First-principles data

## rhombohedral bismuth(III) telluride, Ta interstitial defect (Ta<sub>i</sub>)
r²SCAN+rVV10 results
Bader charge of the Ta atom in charge state +5: 1.53 e
Bader charge of the Ta atom in charge state +4: 1.45 e
Bader charge of the Ta atom in charge state +3: 1.30 e
Bader charge of the Ta atom in charge state +1: 1.14 e

## MgZnSe2 (P-4m2), Ta on Mg's site, an ordered alloy
r²SCAN+rVV10 results
Bader charge of the Ta atom in charge state +3: 1.93 e
Bader charge of the Ta atom in charge state +2: 1.74 e
Bader charge of the Ta atom in charge state +1: 1.51 e
Bader charge of the Ta atom in charge state 0: 1.25 e
Bader charge of the Ta atom in charge state -1: 1.32 e